formula; symmetry; case; method; remark; highest power factor normalised by the relaxation time at 300 K [×10¹⁰ W/(m K² s)]; highest power factor normalised by the relaxation time at 600 K [×10¹⁰ W/(m K² s)]; highest power factor normalised by the relaxation time at 900 K [×10¹⁰ W/(m K² s)]
Ba4Zr3S10; I4/mmm; holes; r²SCAN + SOC; The undoped crystal's own electrons and holes change the coefficient by 10 μV/K or more up to 10¹⁸ per cm³ at 600 K and up to 10¹⁹ at 900 K, and the second set's often at heavier doping and lower temperature too. Those values, of which some even have their sign reversed, hang on the gap, and on giving electrons and holes the same relaxation time. r2SCAN usually makes a gap too narrow. HSE06 gives these bands a gap of 1.18 eV; 15; 28; 41
Li7Sn2; Cmmm; electrons; HSE06 + SOC; -; 0.78; 1.7; 1.9